{"compound": "PbSn2GeTe4", "space_group": "No. 8", "system": "temperature: 600, doping: 19", "method": "scattering in proportion to the density of states in r²SCAN", "Seebeck coefficient α at 600 K for 10¹⁹ cm⁻³ electron doping with relaxation time τ ∝ 1/DOS [uV/K]": -211, "Seebeck coefficient at 600 K and a hole concentration of 10¹⁹ cm⁻³ (scattering rate proportional to the DOS) [uV/K]": 175}
{"compound": "In5Ga2N7", "space_group": "P31", "system": "temperature: 600, bands: hse06, doping: 19", "method": "Boltzmann transport with scattering in proportion to the density of states (r²SCAN's bands fitted to HSE06's, with spin-orbit coupling)", "Seebeck coefficient α at 600 K for 10¹⁹ cm⁻³ electron doping with relaxation time τ ∝ 1/DOS [uV/K]": -70, "Seebeck coefficient at 600 K and a hole concentration of 10¹⁹ cm⁻³ (scattering rate proportional to the DOS) [uV/K]": 456}